DFT results

| crystal | symmetry | case | method | remark | result |
|---|---|---|---|---|---|
| L12 TiPd3 | Pm-3m | +3% uniaxial strain along [111], other dimensions held | r²SCAN | without LO-TO splitting | top zone-centre optical mode 214 cm-1 |
| ScMnRuSi2 | I-4m2 | - | HSE | - | magnetic moment per atom 0.6 μ_B/atom |
| Rb2ZrClI5 | I4mm | - | GGA-PBEsol | - | hole effective mass (harmonic mean over directions) 0.643 m0; highest Γ-point phonon frequency of the simulation cell 310.9 cm-1 |
| hafnium oxide (Hf6O) | P-31m | on the lattice of Ti6O | HSE | - | lowest zone-center optical phonon frequency (negative if imaginary) 103.6 cm-1 |